Calculated properties

With DFT-HSE06, we obtain for Sr2CrRuO6 (R-3) an E_form of -2.24 eV atom⁻¹.

Calculations on Sr4Fe3SnO12 (R-3) with r²SCAN+U yield an E_form of -2.29 eV atom⁻¹.

Calculations on LiScZn2Ge2 (P-3m1) with DFT-r2SCAN yield an E_form of -0.45 eV atom⁻¹.

As measured, SiO2 (α-quartz, P3121) has a formation enthalpy of -911 kJ/mol (298 K). Calculations on SiO2 (I4_132) with DFT-PBE yield an E_form of -2.62 eV atom⁻¹.